Calculated properties

crystal & case & functional & remark & ⁶⁷Zn isotropic hf coupling [MHz] & ⁶⁷Zn HFC tensor principal value of least magnitude [MHz] & ⁶⁷Zn hyperfine principal value (intermediate in magnitude) [MHz] & principal value of A(⁶⁷Zn) with the largest magnitude [MHz] \\
\hline
amorphous InGaZnO4 (cooled at 3 K/ps) & Zn atom (neighbours O at 1.92, 1.94, 2.01 and 2.07 Å; H at 1.83 Å; nearest metal Zn at 2.90 Å; 1.83 Å from the defect) at interstitial H (charge 0; as H on metal; nearest metals Zn at 1.8 Å, Ga at 2.2 Å, Zn at 2.4 Å, Zn at 2.6 Å and Ga at 2.7 Å) & DFT-r2SCAN & a learned potential made the glass; the isotropic part lacks core polarization; this form is never the stable one in HSE06 & -47.0 & -32.3 & -48.7 & -59.9 \\
a-GaZnO (Ga:Zn = 1:2) & Zn atom (neighbours O at 1.92, 1.93, 1.98 and 2.16 Å; nearest metal Ga at 2.86 Å; 5.1 Å from the defect) at an O vacancy (charge +1; the missing O was bonded to 1 Ga and 3 Zn; nearest metals Ga at 1.6 Å, Zn at 2.3 Å, Zn at 2.4 Å, Zn at 2.5 Å and Ga at 3.5 Å) & LAK on r²SCAN geometries & not checked against measurements; a learned potential made the glass; the isotropic part lacks core polarization; this form is never the stable one in HSE06 & 9.1 & 8.0 & 8.7 & 10.7 \\
a-GaZnO (Ga:Zn = 1:5) & Zn atom (neighbours O at 1.90, 1.92 and 1.98 Å; H at 1.72 Å; nearest metal Ga at 2.85 Å; 1.72 Å from the defect) at interstitial H (charge 0; as H on metal; nearest metals Zn at 1.6 Å, Zn at 1.7 Å, Zn at 2.6 Å, Zn at 2.7 Å and Ga at 3.3 Å) & DFT-r2SCAN & a learned potential made the glass; the structure isn't a minimum in HSE06; the isotropic part lacks core polarization; this form is never the stable one in HSE06 & -30.9 & -23.3 & -28.5 & -40.8 \\
non-crystalline In–Ga–Zn oxide with [In]:[Ga]:[Zn] = 1:3:6 & Zn atom (neighbours O at 1.88, 1.90, 1.96 and 2.11 Å; nearest metal Zn at 2.89 Å; 4.42 Å from the defect) at interstitial H (charge 0; as H on metal; nearest metals Zn at 1.7 Å, Zn at 1.7 Å, Zn at 2.8 Å, Zn at 3.0 Å and Zn at 3.1 Å) & HSE06 on r²SCAN geometries & a learned potential made the glass; the structure isn't a minimum in HSE06; the isotropic part lacks core polarization; this form is never the stable one in HSE06 & -38.6 & -28.2 & -39.6 & -48.1 \\